RPBE gives the (001) surface of Ba2Zn in I4/mmm an E_a(NH3(g) dissociative adsorption, RPBE) of 0.85 eV, a ΔE‡(NH3* dissociation, RPBE) of 1.25 eV, a RPBE energy of the NH3 dissociation transition state relative to the gas-phase molecule and clean surface of 0.85 eV, a ΔE_ads of undissociated NH3 at the RPBE level of -0.40 eV and a DFT-RPBE energy of side-by-side NH3 dissociation products of -0.89 eV. RPBE gives hexagonal SrCuSi (10-13) in #194 an E_a(NH3(g) dissociative adsorption, RPBE) of 0.28 eV, a ΔE‡(NH3* dissociation, RPBE) of 0.94 eV, a RPBE energy of the NH3 dissociation transition state relative to the gas-phase molecule and clean surface of 0.28 eV, a ΔE_ads of undissociated NH3 at the RPBE level of -0.66 eV and a DFT-RPBE energy of side-by-side NH3 dissociation products of -1.22 eV. RPBE gives KHg2-type SrAl2 (011) an E_a(NH3(g) dissociative adsorption, RPBE) of 0.44 eV, a ΔE‡(NH3* dissociation, RPBE) of 0.99 eV, a RPBE energy of the NH3 dissociation transition state relative to the gas-phase molecule and clean surface of 0.44 eV, a ΔE_ads of undissociated NH3 at the RPBE level of -0.55 eV and a DFT-RPBE energy of side-by-side NH3 dissociation products of -0.62 eV.